[DFT-r2SCAN] low-density amorphous InGaZnO₄ (5.24 g/cm³), O atom (bonded to 2 Ga and 1 Zn; 3.06 Å from the defect) at an O vacancy (charge +2; the missing O was bonded to 2 Ga and 1 Zn; nearest metals Zn at 2.8 Å, Ga at 3.0 Å, Ga at 3.1 Å, Ga at 3.1 Å and Zn at 3.1 Å) (remark: not checked against measurements; a learned potential made the glass; includes a lasting rearrangement of the glass; without the cell's charged background, about 0.2 eV higher per unit of positive charge; with the core hole its sign may differ): ΔEB(O 1s, initial state) with respect to the pristine-film O average = 0.55 eV, ΔEB(O 1s, initial state) with respect to the same site in the defect-free cell = -0.17 eV